Calculated properties

PBE+D3(BJ) run on NbW3S7Se (Pm), -1% uniaxial strain along [100] finished: length of lattice vector a = 5.500 angstrom, unit-cell edge length b = 3.215 angstrom, c lattice constant = 12.07 angstrom, volumetric mass density = 7.376 g/cm3, mean nearest-neighbour distance = 2.418 angstrom, shortest center-to-vertex distance in the Se coordination polyhedron = 2.530 angstrom
DFT (PBE) run on Cu3AgCo (Imm2, no. 44), -0.5% uniaxial strain along [010] finished: length of lattice vector a = 2.648 angstrom, unit-cell edge length b = 3.644 angstrom, c lattice constant = 13.48 angstrom, volumetric mass density = 9.126 g/cm3, mean nearest-neighbour distance = 2.543 angstrom, shortest center-to-vertex distance in the Ag coordination polyhedron = 2.648 angstrom